{"formula": "CsBrClF", "sg": "P4mm", "xc": "r2SCAN meta-GGA", "net magnetic moment μ [μB per atom]": 0.00}